When CoNiAu2Cu2In2 (Pmmm, No. 47) (2 + 2 superlattice) is calculated with PBEsol (remark: not the ground state), the magnetic moment per atom is 0.1 μB/atom.
When GdNiGe (P63/mmc, No. 194) is calculated with PBEsol, the magnetic moment per atom is 2.4 μB/atom.
We ran r²SCAN on Na2TiCrSe4 (P2/m, No. 10) and found that its magnetic moment per atom is 0.5 μB/atom.
When CoNi3S4 (P-43m, No. 215) is calculated with rVV10, the magnetic moment per atom is 0.2 μB/atom.
When TiCrMo2C2N2 (P3m1) (1 + 1 superlattice) is calculated with r2SCAN-L, the magnetic moment per atom is 0.1 μB/atom.
When MnPtSe4 (C2/m) is calculated with rev-vdW-DF2, the magnetic moment per atom is 0.5 μB/atom.
When SmScAs2 (R-3m, No. 166) is calculated with PBEsol+SOC, the magnetic moment per atom is 1.3 μB/atom.
We ran BEEF-vdW on Sc4CoZnGa2 (R-3m) and found that its magnetic moment per atom is 0.1 μB/atom.
When Gd2VAsO8 (Pmma, No. 51) (2 + 2 superlattice) is calculated with PBEsol, the magnetic moment per atom is 1.2 μB/atom.
We ran r²SCAN on ordered Ta2Mo0.5W0.5Fe (P4/mmm, No. 123) (1 + 1 superlattice) and found that its magnetic moment per atom is 0.2 μB/atom.
When a sheet of Mn2Ga2Se5 (two layers, parallel, Se over Se) is calculated with LDA, the magnetic moment per atom is 1.0 μB/atom.
We ran HSEsol on ScTiAu2 (Pmm2, No. 25) (1 + 1 superlattice) and found that its magnetic moment per atom is 0.2 μB/atom.